Simulation summary

## Ni2AuSn4 (R-3m, rhombohedral)
RPBE results
remark: not checked against measurements
ballistic conductance per area (across the (0001) plane): 0.451 ×10¹⁵ S/m²
ballistic conductance per area (across the (10-10) plane): 0.653 ×10¹⁵ S/m²
ballistic conductance per area (across the (11-20) plane): 0.636 ×10¹⁵ S/m²
ballistic conductance per area (across the (10-11) plane): 0.654 ×10¹⁵ S/m²
ballistic conductance per area (mean over all planes): 0.573 ×10¹⁵ S/m²

## Nb3B4 (Immm)
r²SCAN + SOC results
remark: not checked against measurements
ballistic conductance per area (across the (001) plane): 0.616 ×10¹⁵ S/m²
ballistic conductance per area (across the (100) plane): 0.809 ×10¹⁵ S/m²
ballistic conductance per area (across the (010) plane): 0.714 ×10¹⁵ S/m²
ballistic conductance per area (across the (110) plane): 0.726 ×10¹⁵ S/m²
ballistic conductance per area (across the (101) plane): 0.801 ×10¹⁵ S/m²
ballistic conductance per area (across the (011) plane): 0.709 ×10¹⁵ S/m²

## Nb7B4C4 (Immm, orthorhombic), r²SCAN geometry, a < b < c setting
r²SCAN + SOC results
ballistic conductance per area (across the (001) plane): 0.154 ×10¹⁵ S/m²
ballistic conductance per area (across the (100) plane): 0.471 ×10¹⁵ S/m²
ballistic conductance per area (across the (010) plane): 0.415 ×10¹⁵ S/m²
ballistic conductance per area (across the (110) plane): 0.426 ×10¹⁵ S/m²
ballistic conductance per area (across the (101) plane): 0.469 ×10¹⁵ S/m²
ballistic conductance per area (across the (011) plane): 0.414 ×10¹⁵ S/m²

## LuAlSi (Cmcm, orthorhombic)
RPBE results
remark: not checked against measurements
ballistic conductance per area (across the (001) plane): 0.363 ×10¹⁵ S/m²
ballistic conductance per area (across the (100) plane): 0.527 ×10¹⁵ S/m²
ballistic conductance per area (across the (010) plane): 0.290 ×10¹⁵ S/m²
ballistic conductance per area (across the (110) plane): 0.500 ×10¹⁵ S/m²
ballistic conductance per area (across the (101) plane): 0.468 ×10¹⁵ S/m²
ballistic conductance per area (across the (011) plane): 0.358 ×10¹⁵ S/m²